interstitial H near the interface of SiO2 on Ge(001), 4.2 Å into the Ge from interface 2, bonded to 2 Ge at charge +1, bonded to 1 Ge at charge -1 by hybrid DFT (HSE06) (remark: one site in one model; this method missed its lab check) => a_iso (73Ge, atom with the most spin, q = 0) -74.8 MHz